Calculated properties

[r²SCAN+rVV10] Cl6 Cs1 Hg1 Sb1 (P312, no. 149): Sb quadrupolar coupling constant C_Q (absolute value) = 1.30 MHz, highest-frequency Sb NQR line = 0.390 MHz, electric field gradient V_zz at Cl = -9.62 ×10²¹ V/m², Cl-site field-gradient asymmetry parameter = 0.62, Cl quadrupolar coupling constant C_Q (absolute value) = 19.0 MHz, highest-frequency Cl NQR line = 10.1 MHz
[r²SCAN] Ag3 La4 Rh1 (P4/mmm, no. 123): unscreened free-carrier plasma energy ħω_p = 3.99 eV, lowest of the three principal unscreened plasma energies = 3.85 eV, energy of the lowest plasmon mode = 10.82 eV, solar absorptance α_s (opaque) = 42 %, luminous transmittance of a 10 nm thick film = 29 %, width of the hyperbolic region = 0.00 eV
[r²SCAN] Ca1 Cu2 Mg2 Sn2 (R-3m, no. 166): C_abs/V of a small sphere in water (400–700 nm) = 8.7 μm²/μm³, C_abs/V of a small sphere in water (700–1350 nm) = 5.1 μm²/μm³
[r²SCAN] Cu2 Ge1 S4 Sr1 (C2, no. 5): bulk modulus = 45 GPa